When Ti5GaSb3 (P63/mcm) is calculated with r²SCAN, the interband ε2 (3 eV) is 12 and the interband ε2 (5 eV) is 12. We ran r²SCAN on YNiCu4 (P-6m2) and found that its interband ε2 (0.5 eV) is 129, its interband ε2 (0.75 eV) is 61, its interband ε2 (1 eV) is 28, its interband ε2 (1.25 eV) is 18, its interband ε2 (1.5 eV) is 15 and its interband ε2 (2 eV) is 16. When ZrAl2Si (Cmcm) is calculated with r²SCAN, the interband ε2 (3 eV) is 22 and the interband ε2 (5 eV) is 12. When Sc5NbN6 (C2/m, #12) is calculated with r²SCAN, the interband ε2 (3 eV) is 3.4 and the interband ε2 (5 eV) is 6.3. We ran r²SCAN on Pt2RhS4 (Imma, #74) and found that its interband ε2 (0.5 eV) is 17, its interband ε2 (0.75 eV) is 4.5, its interband ε2 (1 eV) is 10, its interband ε2 (1.25 eV) is 16, its interband ε2 (1.5 eV) is 22 and its interband ε2 (2 eV) is 19. We ran r2SCAN+rVV10 on La8P3Se4S (R-3m, #166) and found that its interband ε2 (0.5 eV) is 23, its interband ε2 (0.75 eV) is 10, its interband ε2 (1 eV) is 3.1, its interband ε2 (1.25 eV) is 1.5, its interband ε2 (1.5 eV) is 0.97 and its interband ε2 (2 eV) is 1.1. When lautite (CuAsS) is calculated with r²SCAN, the interband ε2 (3 eV) is 13 and the interband ε2 (5 eV) is 4.2. We ran r²SCAN on BaCu2Ga (Pmmn) and found that its interband ε2 (0.5 eV) is 65, its interband ε2 (0.75 eV) is 35, its interband ε2 (1 eV) is 20, its interband ε2 (1.25 eV) is 15, its interband ε2 (1.5 eV) is 15 and its interband ε2 (2 eV) is 14.